Simulation summary

PET-OMAD-S (machine-learned potential) predicts that Sn2Si6C7Ge [R3m] has a lowest Γ-point phonon frequency excluding acoustic modes (imaginary reported as negative) of 59.52 cm⁻¹.